Zn2MgS3 (#156) by PBEsol => lattice parameter a 3.851 Å, lattice parameter c 18.98 Å, mass per unit volume 3.423 g/cm^3, average nearest-neighbor distance ⟨d_NN⟩ 2.339 Å
Co3Fe13 (#123), +1.5% biaxial strain in the (001) plane by PBE => lattice parameter a 5.788 Å, lattice parameter c 5.605 Å, mass per unit volume 7.984 g/cm^3, average nearest-neighbor distance ⟨d_NN⟩ 2.477 Å, shortest Fe–X distance (X in the first shell) 2.473 Å, d_max from Fe to its first coordination shell 2.487 Å
delta-TiH2 by r2SCAN => lattice parameter a 4.409 Å, mass per unit volume 3.865 g/cm^3, average nearest-neighbor distance ⟨d_NN⟩ 1.909 Å; vs measured: a = 4.43 Å (δ hydride, face-centered cubic, stoichiometry close to TiH2), density = 3.752 g/cm³ (fcc)
HfMg2GeO6 (#146), +1.5% biaxial strain in the (0001) plane by PBE => lattice parameter a 5.274 Å, lattice parameter c 13.87 Å, mass per unit volume 5.900 g/cm^3, average nearest-neighbor distance ⟨d_NN⟩ 1.995 Å, shortest Hf–X distance (X in the first shell) 2.054 Å, d_max from Hf to its first coordination shell 2.185 Å
ice VIII (H2O) (#141), -1% biaxial strain in the (001) plane by PBE+D3(BJ) => lattice parameter a 4.653 Å, lattice parameter c 6.798 Å, mass per unit volume 1.626 g/cm^3, average nearest-neighbor distance ⟨d_NN⟩ 0.991 Å, ε_zz (z normal to the (001) plane) 0.448 %; vs measured: unstrained H2O (ice VIII, I41/amd): a = 4.8, c = 6.99 Å (110 K), density = 1.5 g/cm³ (110 K)
Mg3PbS4 (#160), at 3 GPa by PBE => lattice parameter a 4.003 Å, lattice parameter c 42.12 Å, mass per unit volume 3.481 g/cm^3, average nearest-neighbor distance ⟨d_NN⟩ 2.469 Å, shortest Pb–X distance (X in the first shell) 2.741 Å, d_max from Pb to its first coordination shell 2.988 Å
V3Al3N8 (#6), +1.5% biaxial strain in the (100) plane by PBEsol => lattice parameter a 7.442 Å, b 3.223 Å, lattice parameter c 7.908 Å, mass per unit volume 3.437 g/cm^3, average nearest-neighbor distance ⟨d_NN⟩ 1.808 Å, shortest V–X distance (X in the first shell) 1.711 Å
Co6Cu (R-3m), +1% biaxial strain in the (0001) plane by PBEsol => lattice parameter a 2.480 Å, lattice parameter c 42.14 Å, mass per unit volume 9.260 g/cm^3, average nearest-neighbor distance ⟨d_NN⟩ 2.430 Å, shortest Co–X distance (X in the first shell) 2.414 Å, d_max from Co to its first coordination shell 2.527 Å
Al2GaAs3 (#44) by PBEsol => lattice parameter a 4.026 Å, b 12.06 Å, lattice parameter c 5.680 Å, mass per unit volume 4.195 g/cm^3, average nearest-neighbor distance ⟨d_NN⟩ 2.461 Å, shortest Ga–X distance (X in the first shell) 2.467 Å
Sn3C2Ge (P3m1) by PBEsol => lattice parameter a 3.749 Å, lattice parameter c 19.21 Å, mass per unit volume 6.432 g/cm^3, average nearest-neighbor distance ⟨d_NN⟩ 2.258 Å, shortest C–X distance (X in the first shell) 2.186 Å, d_max from C to its first coordination shell 2.260 Å
Ag3TlSe2 (#12), -1.6% biaxial strain in the (001) plane by r2SCAN => lattice parameter a 16.23 Å, b 4.261 Å, lattice parameter c 9.025 Å, mass per unit volume 7.990 g/cm^3, average nearest-neighbor distance ⟨d_NN⟩ 2.755 Å, shortest Se–X distance (X in the first shell) 2.597 Å
PbSiGe2 (#156), -0.75% uniaxial strain along [11-20] by PBEsol => lattice parameter a 4.168 Å, lattice parameter c 6.925 Å, mass per unit volume 6.096 g/cm^3, average nearest-neighbor distance ⟨d_NN⟩ 2.487 Å, shortest Ge–X distance (X in the first shell) 2.412 Å, d_max from Ge to its first coordination shell 2.721 Å
AlBN2 (#59), at 6 GPa by rev-vdW-DF2 => lattice parameter a 2.756 Å, b 4.965 Å, lattice parameter c 5.061 Å, mass per unit volume 3.156 g/cm^3, average nearest-neighbor distance ⟨d_NN⟩ 1.559 Å, shortest B–X distance (X in the first shell) 1.463 Å
Pt4MoNbSi6 (#6) by PBEsol => lattice parameter a 5.469 Å, b 3.530 Å, lattice parameter c 9.193 Å, mass per unit volume 10.64 g/cm^3, average nearest-neighbor distance ⟨d_NN⟩ 2.443 Å, conventional-cell β 90.14 degrees
AlGaIn2Sb4 (#156), -3.6% biaxial strain in the (11-20) plane by PBE => lattice parameter a 4.443 Å, lattice parameter c 14.42 Å, mass per unit volume 5.311 g/cm^3, average nearest-neighbor distance ⟨d_NN⟩ 2.705 Å, shortest Al–X distance (X in the first shell) 2.651 Å, d_max from Al to its first coordination shell 2.734 Å
Zr4Fe2In5 (P2/m) by PBE => lattice parameter a 7.581 Å, b 3.300 Å, lattice parameter c 9.131 Å, conventional-cell β 94.70 degrees